When trigonal CsO₈S₂V (No. 147) is calculated with r2SCAN+U, the volume is 15.3 A^3/atom.
We ran r2SCAN on Ca8P5Cl (I-4) (at 600 K) and found that its percentage ratio of third-order to harmonic forces under classical thermal sampling is 23, its percent 4-phonon contribution to τ⁻¹ of heat-carrying phonons is 21 and its percentage contribution of tunneling to thermal conductivity is 40.